Simulation summary

InAl₂P₂Bi in P3m1 by PET-OMAD-S (machine-learned potential) (remark: without LO-TO splitting) → top zone-centre optical mode 443 cm⁻¹
MgCd₂Sn₂Se₅ in R3m by GGA-PBEsol → softest optical mode frequency at q = 0 (negative if unstable) 41.84 cm⁻¹
Sn₆SiO₈ in F4̄3m by GGA-PBEsol → conduction-band effective mass 0.45 m_e
Li₂CdSnTe₃Se in Cm by mBJ (remark: doubtful) → conduction-band effective mass 0.33 m_e
ordered Ta₀.₅Nb₀.₅OI₃ in Cm by rVV10 (remark: doubtful: the cell and its end members may not have kept one structure) → excess enthalpy over a mechanical mixture of C2/m NbOI₃ and C2/m TaOI₃ -0.123 meV/atom
Cd2Sb2O7 in C2/m by SevenNet-0 (machine-learned potential) → softest optical mode frequency at q = 0 (negative if unstable) 66.39 cm⁻¹
LiAgP₂ in C2/m by r²SCAN → computed direct band gap 1.544 eV
NiPt₂Ag₃Bi₆ in R3̄ by GGA-PBEsol → DOS near E_F (about ±0.4 eV) 0.390 states/eV per atom, polycrystalline shear modulus in the Voigt-Reuss-Hill approximation 24.39 GPa, Young's modulus (Voigt–Reuss–Hill average) 66.87 GPa, maximum phonon frequency at Γ (simulation cell) 168.2 cm⁻¹, excess enthalpy over a mechanical mixture of P3̄m1 PtAgBi₂ and P3̄m1 NiAgBi₂ 1.645 meV/atom, Voigt-Reuss-Hill Poisson ratio ν_VRH 0.371